Computed values

## YAl3N4 in Cm, W on Y's site, an ordered alloy
HSE06 results
nearest-neighbour W–N distance, charge state +3: 1.84 Å
Δr(W) from the lattice site, q = +3: 0.03 Å
nearest-neighbour W–N distance, charge state +2: 1.89 Å
Δr(W) from the lattice site, q = +2: 0.01 Å
nearest-neighbour W–N distance, charge state +1: 1.95 Å
Δr(W) from the lattice site, q = +1: 0.14 Å

## ordered Ga0.125Al0.875N in Cm, W substitutional on Ga, alloy with ordered site occupancies
DD-RSH-CAM results
nearest-neighbour W–N distance, charge state +3: 1.86 Å
Δr(W) from the lattice site, q = +3: 0.04 Å
nearest-neighbour W–N distance, charge state +2: 1.90 Å
Δr(W) from the lattice site, q = +2: 0.10 Å
nearest-neighbour W–N distance, charge state +1: 1.96 Å
Δr(W) from the lattice site, q = +1: 0.16 Å

## AlN, W at an interstitial site
r²SCAN results
nearest-neighbour W–N distance, charge state +1: 2.18 Å
nearest-neighbour W–N distance, charge state 0: 2.21 Å